compound, symmetry, functional, reflectivity for light of wavelength 450 nm [%], reflectivity for light of wavelength 550 nm [%], reflectivity for light of wavelength 633 nm [%], reflectivity for light of wavelength 650 nm [%]
Ga4Pd3NiLa2, P-4m2, DFT-r2SCAN, 49, 56, 63, 63
AlB2-type chromium diboride, -, DFT-r2SCAN, 49, 52, 55, 55
Be12Ta, I4/mmm, DFT-r2SCAN, 45, 53, 53, 54
Al2Ga2Ba, I4/mmm, DFT-r2SCAN, 58, 60, 59, 59
Bi2AgF11, Ibam, DFT-r2SCAN, 23, 18, 15, 14
CrKCl2F, P4/mmm, r2SCAN+U, 5, 16, 14, 13
Ga2Zn5, I4/mmm, DFT-r2SCAN, 87, 87, 88, 88
Zn2CuY2, C2/m, DFT-r2SCAN, 46, 57, 62, 63